crystal; system; functional; remark; highest harmonic wavenumber of H [cm-1]; Bader charge of H [e]
substitutional H on an O site in amorphous tin zinc oxide (Sn/Zn = 1/2); one H–Sn bond (1.81 Å) and one H–Zn bond (1.84 Å), first O neighbour of H at 2.52 Å, defect in the +1 charge state; DFT (r2SCAN); "a learned potential made the glass; this method's wavenumbers just missed their lab check"; 1609; -0.43